compound	space group	system	method	remark	M_tot per cell [Bohr magnetons]	largest local magnetic moment (spin contribution) [Bohr magnetons]
NbLaMg2N4	Pmn21	Pr at the La position (Pr_La), 1 of 4 replaced	DFT (r2SCAN)	-	2	1.896
ZnCd3S2Se2	Cmm2	Sb at the Se position (Sb_Se), 1 of 8 replaced	AM05	doubtful: the moment doesn't fit the electron count, so bands are partly filled on this k-mesh	0.853	0.187